DFT results

Compound	Symmetry	Functional	Remark	Result
CrLi3O8V4	#12	r2SCAN+U shifted to the HSE06 gap	-	direct optical absorption coefficient α at λ = 589 nm 9.6 per μm
IrO6TeTl	#74	r2SCAN shifted to the HSE06 gap	-	direct optical absorption coefficient α at λ = 589 nm 36 per μm; ideal PCE at 0.5 μm absorber thickness (direct transitions only) 27.9 %
Mg2BiBr	Cmcm	r2SCAN shifted to the HSE06 gap+SOC	-	direct optical absorption coefficient α at λ = 589 nm 4.7 per μm
WMo2Se2S4	P3m1	r2SCAN+rVV10 shifted to the HSE06 gap	-	direct optical absorption coefficient α at λ = 589 nm 7.1 per μm
AgB2Ba2O6	#12	r2SCAN shifted to the HSE06 gap	-	direct optical absorption coefficient α at λ = 589 nm 60 per μm
BrCl6Rb2Sb	#2	r2SCAN+rVV10 shifted to the HSE06 gap	-	direct optical absorption coefficient α at λ = 589 nm 28 per μm
Ag2RuO2F4	C2/m	r2SCAN+rVV10 shifted to the HSE06 gap	-	direct optical absorption coefficient α at λ = 589 nm 7.9 per μm
CsMo3O9	C2/m	r2SCAN+U shifted to the HSE06 gap	-	direct optical absorption coefficient α at λ = 589 nm 9.9 per μm
Ag3F6Sr	#65	r2SCAN shifted to the HSE06 gap	-	direct optical absorption coefficient α at λ = 589 nm 16 per μm
As2Ba3P4Sr3	#189	r2SCAN+rVV10 shifted to the HSE06 gap	-	direct optical absorption coefficient α at λ = 589 nm 13 per μm
Li5O4Pt	#2	r2SCAN shifted to the HSE06 gap	-	direct optical absorption coefficient α at λ = 589 nm 37 per μm
Sr2InZrS5	Cmc21	r2SCAN shifted to the HSE06 gap	-	direct optical absorption coefficient α at λ = 589 nm 4.3 per μm
O9S3V	#9	r2SCAN+U shifted to the HSE06 gap	-	direct optical absorption coefficient α at λ = 589 nm 0.00 per μm; ideal PCE at 0.5 μm absorber thickness (direct transitions only) 12.8 %
RbAg2CrCl8	P-1	r2SCAN+U+rVV10 shifted to the HSE06 gap	-	direct optical absorption coefficient α at λ = 589 nm 7.9 per μm
CeCs2S4Sn	#10	r2SCAN+rVV10 shifted to the HSE06 gap	-	direct optical absorption coefficient α at λ = 589 nm 3.3 per μm
Cs2S9Ti2	#146	r2SCAN+rVV10 shifted to the HSE06 gap	-	direct optical absorption coefficient α at λ = 589 nm 12 per μm
F2Li3O4V2	#11	r2SCAN+U shifted to the HSE06 gap	-	direct optical absorption coefficient α at λ = 589 nm 7.4 per μm
Cr2LiO6Ti	#1	r2SCAN+U shifted to the HSE06 gap	-	direct optical absorption coefficient α at λ = 589 nm 8.3 per μm
K2O6OsTl2	#12	r2SCAN shifted to the HSE06 gap	-	direct optical absorption coefficient α at λ = 589 nm 28 per μm
O11P2Re2	#62	r2SCAN shifted to the HSE06 gap	-	direct optical absorption coefficient α at λ = 589 nm 3.3 per μm
Li4FeZrO6	C2	r2SCAN+U shifted to the HSE06 gap	-	direct optical absorption coefficient α at λ = 589 nm 9.4 per μm
CaCl8Na2Ru	#10	r2SCAN+rVV10 shifted to the HSE06 gap	-	direct optical absorption coefficient α at λ = 589 nm 10 per μm
Y2SiAt2	R-3m	r2SCAN+rVV10 shifted to the HSE06 gap	-	direct optical absorption coefficient α at λ = 589 nm 30 per μm
ErW(CN)8·4H2O	#129	r2SCAN+rVV10 shifted to the HSE06 gap	4f levels left out	direct optical absorption coefficient α at λ = 589 nm 4.3 per μm